| Compound | Space group | Functional | Width of the fully spin-polarized energy window below the VBM [eV] | E_CBM(opposite spin) − E_CBM [eV] |
|---|---|---|---|---|
| V2Ta2GaSe8 | Imm2, orthorhombic | DFT (r2SCAN) | 0.16 | 0.51 |
| Np2Ti2O5S2 | I4/mmm | DFT (r2SCAN) | 1.67 | 0.01 |
| VMg30CuO32 | Pmmm, orthorhombic | r2SCAN+U | 0.02 | 1.22 |
| Ca2Mn2Si4O11(OH)4·2H2O | C2, monoclinic | r2SCAN+U | 1.42 | 1.51 |
| TiK2RbCl6 | P1, triclinic | r2SCAN+U+rVV10 | 1.80 | 0.63 |
| Y2CeRb3O6 | C2/m, monoclinic | r2SCAN+U | 3.02 | 0.06 |
| EuAl3B4O12 | C2, monoclinic | DFT (r2SCAN) | 0.12 | 3.90 |
| CrH2Cl6 | C2/c | r2SCAN+U+rVV10 | 0.39 | 2.25 |
| Mn2CuRbCl8 | P-3, trigonal | r2SCAN+U+rVV10 | 0.50 | 3.87 |
| CeCrAs2O8 | P-3, trigonal | r2SCAN+U | 1.58 | 0.85 |
| aubertite (CuAl(SO4)2Cl·14H2O) | - | r2SCAN+U+rVV10 | 0.14 | 2.47 |
| Ca2NiTe4O10Cl2 | P-1 | r2SCAN+U | 0.20 | 0.20 |
| Al4Gd3SmO12 | Pm, monoclinic | DFT (r2SCAN) | 0.01 | 0.03 |
| MoO2 | Fm-3m, cubic | r2SCAN+U | 0.72 | 0.28 |
| RbBa2PuI8 | P2/m | r2SCAN+U | 0.15 | 1.76 |
| PuNaRbCl6 | P-31c, trigonal | r2SCAN+U | 0.44 | 1.06 |
| U3NaRb3Se8 | C2/m, monoclinic | r2SCAN+rVV10 | 1.18 | 1.08 |
| MoGdB4 | Pbam, orthorhombic | DFT (r2SCAN) | 0.33 | 0.01 |
| Zr6CsCI14 | Cmce, orthorhombic | r2SCAN+rVV10 | 0.92 | 0.40 |
| C20H16Br2CuN8O8 | P-1 | r2SCAN+rVV10 | 0.03 | 0.59 |
| KCrS2O8 | P-3, trigonal | r2SCAN+U | 0.71 | 0.78 |
| Na2SrCoV2O8 | P21/c | r2SCAN+U | 0.17 | 0.36 |
| KCe(SO4)2·H2O | P2_1/c, monoclinic | r2SCAN+U | 2.31 | 0.88 |
| WInSr2O6 | P2_1/c, monoclinic | r2SCAN+U | 2.47 | 0.43 |
| IrRaF6 | R-3, rhombohedral | DFT (r2SCAN) | 0.26 | 2.55 |
| K2Ni3F8 | C2/m | r2SCAN+U | 0.00 | 0.33 |
| LiCm2RuO6 | P2_1/c, monoclinic | DFT (r2SCAN) | 0.07 | 2.38 |
| RbGaUBr6 | P-31c | r2SCAN+U | 0.26 | 0.99 |
| V4CuLiO12 | C2, monoclinic | DFT (r2SCAN) | 0.14 | 2.15 |
| NpCdRbTe3 | P2_1/m, monoclinic | r2SCAN+rVV10 | 0.95 | 0.26 |
| Li2VF5·H2O | P-1, triclinic | r2SCAN+U | 3.23 | 1.25 |
| UBaKCl6 | P-31c, trigonal | r2SCAN+U | 3.23 | 0.31 |